{"formula": "wurtzite aluminum nitride", "case": "nearest-neighbor C_N–B_Al pair, charge +2, spin 1/2, about Cs symmetry, nucleus: Al with 4 N at 1.86 to 2.02 Å, 3.13 Å from the atom with the most spin, mean of 2 alike", "xc": "PBEsol on HSE06 geometries", "²⁷Al nuclear quadrupole coupling constant (NQCC) [MHz]": 7.50, "N↑ − N↓ in the atom's Voronoi cell [electrons]": 0.018}
{"formula": "sapphire (alumina)", "case": "nearest-neighbor Hf_Al–Hf_Al pair, charge 0, spin 1, about Ci symmetry, nucleus: Al with 6 O at 1.84 to 1.99 Å, 3.27 Å from the atom with the most spin, mean of 2 alike", "xc": "DD-PBE0 on HSE06 geometries", "remark": "the ground state is unsure", "²⁷Al nuclear quadrupole coupling constant (NQCC) [MHz]": -3.00, "N↑ − N↓ in the atom's Voronoi cell [electrons]": 0.005}